Computed values

At the revPBE level, Na3Li3P2 (space group #156) shows an effective mass of electrons of 0.17 m0.
At the GLLB-SC level, RbAgO (space group #139) ((100) plane strained biaxially by -1.5%) shows an effective mass of electrons of 0.63 m0.
According to PBEsol, Mg2STe (space group #8) has an effective mass of electrons of 0.22 m0.
According to GLLB-SC, SnSi5C6 (space group #156) has an effective mass of electrons of 0.50 m0.